r²SCAN predicts that the (100) facet of LaSnO (lanthanum tin oxide) [P4/nmm, No. 129] (t$_{film}$ = 6.1 Å) has a work function φ of 2.6 eV.

HSE predicts that the (110) surface of InSnI3 [C2/m] (17.2 Å film) has a CBM depth below vacuum of 3.6 eV.

PET-OMat-S (machine-learned potential) predicts that Zr$_{2}$AuAg intermetallic [P4/mmm, No. 123] has a wavenumber of the lowest-lying optical phonon at the Brillouin zone centre (negative if imaginary) of 78.63 cm⁻¹.

r²SCAN predicts that Co substituting for Ag in silver indium diselenide (AgInSe$_{2}$) [R-3m, No. 166] (on 1 of 7 sublattice sites) has a lattice parameter along the a axis of 3.984 Å, a unit-cell parameter c of 19.46 Å, an average bond length at the dopant site (6 nearest neighbors) of 2.515 Å and a ΔV/V (per-atom volumes) of -1.207 %.

PET-MAD-S 1.6 (machine-learned potential) gives Sc$_{4}$SnSe$_{2}$S [Imma, No. 74] a Voigt–Reuss–Hill shear modulus of 39.43 GPa, an isotropic Young's modulus in the Voigt–Reuss–Hill (VRH) scheme of 99.82 GPa, a frequency of the highest optical mode at Γ in the computed cell of 265.0 cm⁻¹, a Sc$_{4}$SnSe$_{3}$–Sc$_{4}$SnS$_{3}$ mixing energy (Cmmm endmembers as reference) of 17.02 meV atom⁻¹, a Poisson's ratio ν$_{H}$ in the Hill approximation of 0.266 and a v$_{L}$ (polycrystal) of 5.080 km/s.

MS1 gives a sheet of Ge8S3Se3Te2 [Cm] (1 layer) (remark: doubtful) an E$_{vac}$ − E$_{VBM}$ of 4.7 eV.

HSE predicts that S substituting for Se (site 1 of 2) in Ag$_{2}$Ga$_{2}$Se$_{3}$Te [C2, No. 5] (on 1 of 12 sublattice sites) has a computed maximum gap around the Fermi energy of 1.373 eV and a computed highest occupied to lowest unoccupied eigenvalue gap of 1.373 eV.

GGA-PBEsol predicts that Ti6Al2O [P-3m1] has a wavenumber of the lowest-lying optical phonon at the Brillouin zone centre (negative if imaginary) of 83.14 cm⁻¹.

optB88-vdW gives a neutral Mg antisite on the Zn site in MgScAu$_{4}$Zn$_{2}$ intermetallic [R-3m, No. 166] (32-atom simulation cell, with respect to the elemental phases) (remark: doubtful: it includes the strain energy of another functional's geometry) a defect formation energy of -0.5 eV.

GGA-PBEsol gives TlHgGaF$_{6}$ (thallium mercury gallium fluoride) [P312, No. 149] a c$_{13}$ of 22.14 GPa, a c$_{33}$ of 27.58 GPa, a c$_{44}$ of 11.10 GPa and a Poisson's ratio ν$_{H}$ in the Hill approximation of 0.371.

optB88-vdW predicts that S substituting for N (site 5 of 6) in Zn$_{3}$Al$_{2}$Zr$_{3}$N$_{8}$ (zinc aluminum zirconium nitride) [Cm, No. 8] (on 1 of 16 sublattice sites) (remark: doubtful: it includes the strain energy of another functional's geometry) has a substitution energy of -0.5 eV.

CHGNet 0.3.0 (machine-learned potential) gives the (100) surface of Co2B [I4/mcm] (4.9 Å film) a surface formation energy of 2.2 J m-2.